Simulation summary

Crystal  Symmetry  Case  Theory  Remark  Result
cyclo[CH<sub>2</sub>CH<sub>2</sub>CH<sub>2</sub>CH<sub>2</sub>CH<sub>2</sub>CH<sub>2</sub>]* → cyclo[CH<sub>2</sub>CH<sub>2</sub>CH<sub>2</sub>CH<sub>2</sub>CH<sub>2</sub>CH]* + H* on Ir(100)  -  -  harmonic transition-state theory on r²SCAN+rVV10//rev-vdW-DF2  the same calculation in rev-vdW-DF2 missed its lab check on barriers  log10 of the forward rate constant in s⁻¹ (200 °C) 10.1; log10 of the forward rate constant in s⁻¹ (300 °C) 10.5; log10 of the forward rate constant in s⁻¹ (400 °C) 10.8; log10 of the backward rate constant in s⁻¹ (300 °C, per site at unit coverages) 5.7; log10 of the reaction probability per collision from the gas (300 °C) 0.0
monoclinic HfO2  P21/c  Sc on Hf's site next to a vacancy of O, on the O site with 3 Hf neighbours at a mean 2.08 Å, net spin 0 μB at charge +1 and 1 μB at charge 0, in a metastable form at charge 0  HISS  from an extrapolated curve; such barriers missed their lab check, and real ones can be far lower  classical capture barrier from the configuration-coordinate curves (electron capture at charge +1) 0.05 eV
Pt adatom on a free-standing 1H-MoS<sub>2</sub> monolayer with a single top-side S vacancy, biaxially stretched by 4%  -  -  rev-vdW-DF2 on r²SCAN+rVV10 geometries  not checked against measurements  barrier to pass through the sheet from where it lands (from above) 3.77 eV; barrier to pass through the sheet from where it lands (from below) 1.03 eV
Si0.5Ge0.5(100), with OH on each dimer's Si and H on its Ge, on alternate sides of the row  -  Si atom (in SiH3; bonded to 3 H, and to O of the surface) of the adsorbed product of the step O-H* + SiH3(NiPr2) → O-SiH3* + HNiPr2, coverage 0.82 per nm²  r²SCAN ΔSCF on r²SCAN+rVV10 geometries  not checked against measurements; one random arrangement of the alloy; the product may have lower forms  core-level Si 2p3/2 binding-energy shift (relative to Si bonded to 3 H and N in gaseous SiH3(NiPr2)) -0.45 eV; initial-state part of the Si 2p3/2 shift (relative to Si bonded to 3 H and N in gaseous SiH3(NiPr2)) 0.77 eV; final-state (screening) part of the Si 2p3/2 shift (relative to Si bonded to 3 H and N in gaseous SiH3(NiPr2)) -1.22 eV
initially clean Si(100)-p(2×2) with buckled dimers after adsorption of 10.2 I atoms per nm²  -  1.18 nm² cell  r²SCAN+rVV10  a rebuilt layer, which a real surface needn't reach  mean Bader charge before the modification (surface Si bonded to 1 I of the added atoms) -0.35 e; mean Bader charge after the modification (surface Si bonded to 1 I of the added atoms) 0.39 e; mean length of the intact back bonds to Si before the modification (surface Si bonded to 1 I of the added atoms) 2.334 Å; mean length of the intact back bonds to Si after the modification (surface Si bonded to 1 I of the added atoms) 2.370 Å
SiH<sub>3</sub>I adsorbate on Mo<sub>5</sub>Si<sub>3</sub>(110), Si-terminated  -  -  r²SCAN+rVV10//rev-vdW-DF2  the same calculation in rev-vdW-DF2 missed its lab check on binding energies; some starts fell apart, so it may be short-lived  harmonic free energy of adsorption at 10 Pa (200 °C) -0.30 eV; harmonic free energy of adsorption at 10 Pa (300 °C) -0.04 eV; harmonic free energy of adsorption at 10 Pa (400 °C) 0.21 eV
interfacial Cu in coherently matched Ir(111)/Ru(0001)  -  substituting for Ir 1.1 Å from the interface plane, one solute atom per 0.77 nm², matched at 1:1 surface cells, rotated by 0°, Ru strained by 0.5% and 0.5%  r²SCAN  not checked against measurements; an idealized interface, with no sites tried inside the Ru  segregation energy from a substitutional site in bulk Ir (negative if bound) 0.28 eV
amorphous In-Zn-O with In:Zn = 5:1  -  O atom (of a hydroxyl; neighbours In at 2.23 Å (which has 6 O), In at 2.26 Å (5 O), In at 2.28 Å (5 O); H at 0.984 Å; 0.98 Å from the defect) at interstitial H (charge +1; as a hydroxyl; nearest metals In at 2.4 Å, In at 2.6 Å, Zn at 2.8 Å, In at 2.8 Å and In at 2.8 Å)  r²SCAN  such values missed their lab check; a learned potential made the glass  quadrupole coupling C_Q of ¹⁷O -5.11 MHz; field-gradient asymmetry η 0.45
a-SiO<sub>2</sub> (4.1 OH/nm²)  -  C atom (in C2H8NSi; bonded to 3 H and C) of the adsorbed product of the step O-SiH2(NEt2)* → O-SiH2(NHEt)* + CH2=CH2 (earlier: SiH2(NEt2)2 binds at O-H and loses NEt2 as HNEt2), coverage 0.69 per nm²  r²SCAN ΔSCF on r²SCAN+rVV10 geometries  not checked against measurements; one small patch, and a learned potential made the glass; the surface is metastable, as it has a lower form; the product may have lower forms  core-level C 1s binding-energy shift (relative to C bonded to 3 H and C in gaseous SiH2(NEt2)2) -0.06 eV; initial-state part of the C 1s shift (relative to C bonded to 3 H and C in gaseous SiH2(NEt2)2) 0.46 eV; final-state (screening) part of the C 1s shift (relative to C bonded to 3 H and C in gaseous SiH2(NEt2)2) -0.52 eV
Ge_Ti substitutional defect in amorphous Ru<sub>50</sub>Ti<sub>50</sub>  -  mean over sites  PBEsol on r²SCAN geometries  not checked against measurements; a learned potential made the glass; only 1 site gave a value  substitution energy (against bulk Ge and bulk Ti) -0.10 eV
3C-SiC  -  Mg dopant on a Si site (Mg<sub>Si</sub>), 3C polytype, charge +1, spin 3/2, about Td symmetry, nucleus: C with 4 Si at 1.88 to 1.89 Å, 2.92 Å from the atom with the most spin, mean of 12 alike  HSE06  -  principal ¹³C hyperfine value (smallest in size) 1.31 MHz; principal ¹³C hyperfine value (middle in size) 1.37 MHz; principal ¹³C hyperfine value (largest in size) 7.21 MHz; core-polarization part of the isotropic ¹³C hyperfine coupling -2.10 MHz
initially bare rutile TiO2(110), after replacing 2.6 O per nm² by S  -  1.15 nm² cell  r²SCAN+rVV10  from a provisional projection; sensitive to the slab's thickness  mean ICOHP of the intact back bonds to O before the modification (surface Ti bonded to 1 S of the added atoms) -3.95 eV; mean ICOHP of the intact back bonds to O after the modification (surface Ti bonded to 1 S of the added atoms) -4.25 eV
diffusion of the pair of substitutional P and a vacancy on Si sites along the Σ11 (113)[1-10] symmetric tilt grain boundary in fluorite NiSi2  -  -  r²SCAN  not checked against measurements  migration barrier (along [1-10]) 1.56 eV; migration barrier (along [33-2]) 2.38 eV; migration barrier in the easiest direction minus the bulk's 0.09 eV; migration barrier in the easiest direction minus the bulk's, plus the segregation energy -0.77 eV
SiO<sub>2</sub> on (001)-oriented Si<sub>0.75</sub>Ge<sub>0.25</sub> strained to match the silicon lattice  -  Ge atom (bonded to 3 Si at 2.39 to 2.47 Å; 2.1 Å from the defect's centre; 7.4 Å into the Si0.75Ge0.25 from the interface) at a Ge vacancy (charge -1; spin moment 1 μB; 6.3 Å into the Si0.75Ge0.25 from the interface) in a stack  PBEsol ΔSCF on HSE06 geometries  atoms' shifts narrowly missed their lab check; one small model of the interface; the alloy is an ordered stand-in  initial-state part of the Ge 2p shift (relative to the same atom without the defect) -0.59 eV; final-state (screening) part of the Ge 2p shift (relative to the same atom without the defect) -0.16 eV
amorphous In-Ga-Zn-O (In:Ga:Zn = 1:4:1)  -  O atom (neighbours Ga at 1.88 Å (which has 4 O), Ga at 1.92 Å (4 O), Ga at 1.95 Å (5 O); 2.45 Å from the defect) at an O vacancy holding one H (charge -1; as H on metal; the missing O was bonded to 2 Ga and 1 Zn; nearest metals Ga at 1.3 Å, Ga at 1.7 Å, Zn at 2.1 Å, Ga at 3.0 Å and Ga at 3.5 Å)  r²SCAN ΔSCF  not checked against measurements; a learned potential made the glass; metals trap two of the electrons, and in HSE06 such forms are almost never as stable as charge +1; without the cell's charged background, about 0.2 eV higher per unit of positive charge  core-level O 1s binding-energy shift (relative to its element's mean in the defect-free film) 0.62 eV
the gas-phase dissociation NbF5(py)⁻ → NbF5⁻ + pyridine  -  py: pyridine  ωB97M-V//ωB97X-D3(BJ)  not checked against measurements  dissociation energy at 0 K 0.73 eV
beta-Si<sub>3</sub>N<sub>4</sub>  -  B dopant on a Si site adjacent to a Si antisite on the N site (B<sub>Si</sub>–Si<sub>N</sub>), on the N site with 3 Si neighbours at a mean 1.73 Å, net spin 0 μB at charge +2 and 1 μB at charge +1  r²SCAN  -  mass-weighted displacement ΔQ between the charge states (+2/+1) 2.77 amu^½ Å; largest displacement of an atom between the charge states (+2/+1) 0.32 Å
Zn<sub>4</sub>SeS<sub>3</sub>  P-43m, #215  Na dopant on a Zn site (Na<sub>Zn</sub>), an ordered alloy  DD-RSH-CAM  -  distance from the Na atom to its nearest neighbour, S (charge +3) 2.63 Å; displacement of the Na atom from the lattice site (charge +3) 2.00 Å; distance from the Na atom to its nearest neighbour, S (charge +1) 2.54 Å; displacement of the Na atom from the lattice site (charge +1) 1.52 Å; distance from the Na atom to its nearest neighbour, S (charge -1) 2.52 Å; displacement of the Na atom from the lattice site (charge -1) 0.14 Å
a-InGaZnO<sub>4</sub> (6.9 OH/nm²)  -  Zn atom (bonded to 3 O of the surface) of the adsorbed product of the step O-H* + O-ZnEt* → (O)2Zn* + C2H6 (earlier: ZnEt2 binds at O-H and loses Et as C2H6), coverage 0.86 per nm²  HSE06 ΔSCF on r²SCAN+rVV10 geometries  not checked against measurements; one small patch, and a learned potential made the glass; the surface is metastable, as it has a lower form; the product may have lower forms  core-level Zn 2p3/2 binding-energy shift (relative to Zn bonded to 2 C in gaseous ZnEt2) -0.95 eV
MoO<sub>2</sub>Cl<sub>2</sub>* → MoOCl<sub>2</sub>* + O* on H-precovered, Si-terminated tetragonal MoSi<sub>2</sub>(112) (7.3 H/nm²)  -  1.24 nm² cell  harmonic transition-state theory on RPBE//rev-vdW-DF2  the surface itself rearranges; the layer rearranges into a higher form than its reference, and a lower one may exist; an adsorbed state may be short-lived; it may split as it lands; may be too fast, as any rise to the separated fragments isn't counted  log10 of the forward rate constant in s⁻¹ (200 °C) 6.3; log10 of the forward rate constant in s⁻¹ (300 °C) 7.6; log10 of the forward rate constant in s⁻¹ (400 °C) 8.4
the reaction Rh(acac)* → Rh(CH3C(O)CHC(CH2)O)* + H* on Rh(100)  -  acac: acetylacetonate  harmonic transition-state theory on r²SCAN+rVV10//rev-vdW-DF2  the same calculation in rev-vdW-DF2 missed its lab check on barriers  log10 of the forward rate constant in s⁻¹ (200 °C) 11.1; log10 of the forward rate constant in s⁻¹ (300 °C) 11.5; log10 of the forward rate constant in s⁻¹ (400 °C) 11.7; log10 of the backward rate constant in s⁻¹ (300 °C, per site at unit coverages) 6.6
Si–Ge oxidation by H<sub>2</sub>SO<sub>5</sub>(aq) in SiGe modeled as the SiH<sub>3</sub>-GeH<sub>3</sub> cluster  -  3 further explicit waters, etchant at 1 mol/L, its parts already together, one-step oxidation  ωB97M-V/C-PCM//B3LYP-D4  this method missed its lab check; the change with temperature is unreliable; ωB97M-V's barriers for Ge and SiGe are far above those from measured etch rates  log10 of the Eyring rate per bond in s⁻¹ (80 °C, 1 mol/L of preassociated etchant) -11.2; log10 of the Eyring rate per bond in s⁻¹ (130 °C, 1 mol/L of preassociated etchant) -9.3
amorphous In-Ga-Zn-O (In:Ga:Zn = 3:1:1)  -  O atom (bonded to 2 In and 2 Zn; 3.37 Å from the defect) at interstitial H (charge +1; as a hydroxyl; nearest metals Ga at 2.4 Å, Zn at 2.4 Å, Zn at 2.7 Å, In at 3.0 Å and In at 3.2 Å)  LAK on r²SCAN geometries  such values missed their lab check; a learned potential made the glass  quadrupole coupling C_Q of ¹⁷O 1.42 MHz
SiO<sub>2</sub> on (001) silicon  -  Si dangling bond (backed by three Si, a centre of the Pb family) near the interface, 0.9 Å into the Si from interface 1, total charge 0, reaction: Si-F + H2O → Si-OH + HF  RPBE + transition-state theory with a kT/h prefactor  one path at one site in one model; the reactants have a lower arrangement; not checked against measurements  log10 of the zero-point-corrected forward rate per second (at 125 °C) 5.1; log10 of the zero-point-corrected forward rate per second (at 400 °C) 8.5